Computed values

Within vdW-DF2, ZrVSe2Te2 (P3m1) is found to have a net magnetic moment of 0.20 μB per atom. Ni4Ag (R-3m) was studied in PBEsol+SOC, where its net magnetic moment equals 0.46 μB per atom. Au3MgTi2 (P4/mmm) was studied in r2SCAN (remark: doubtful), where its net magnetic moment equals 0.37 μB per atom. MnNi2Sc2Sn (P-3m1) (on the lattice of Sc2MnRu2Sn) was studied in r2SCAN, where its net magnetic moment equals 0.75 μB per atom. Within PBEsol, Ca3Cu2FeO6 (C2/m) is found to have a net magnetic moment of 0.28 μB per atom. Fe2CoIr6 (P-31m) (+4.5% biaxial strain in the (0001) plane, other dimensions held) was studied in PBEsol, where its net magnetic moment equals 0.81 μB per atom. CaF6Mn (R-3) (-4.5% uniaxial strain along [0001], other dimensions held) was studied in TM, where its net magnetic moment equals 0.38 μB per atom. Within LDA, MnNiO2 (Cmmm) (at 12 GPa) is found to have a net magnetic moment of 1.04 μB per atom. CoCuPd8 (Cmmm) (at 6 GPa) was studied in PBEsol, where its net magnetic moment equals 0.38 μB per atom. Within AM05+SOC, B19 AuTi (-2% biaxial strain in the (100) plane) is found to have a net magnetic moment of 0.24 μB per atom. Co4Ni3Pt3Cu2 (I4/mmm) was studied in LDA, where its net magnetic moment equals 0.81 μB per atom. Within r2SCAN, FeSSb (Pmn21) is found to have a net magnetic moment of 0.30 μB per atom. AlCoNbNi (F-43m) (at 3 GPa) was studied in PBEsol, where its net magnetic moment equals 0.18 μB per atom. Co4PdPt (P2/m) (on the lattice of MnCo4Pd) was studied in LDA, where its net magnetic moment equals 1.21 μB per atom. Within HSE06, AlFe2Ga3Rh6 (I4mm) is found to have a net magnetic moment of 0.78 μB per atom. FeRuRhGe (F-43m) was studied in PBEsol, where its net magnetic moment equals 1.07 μB per atom.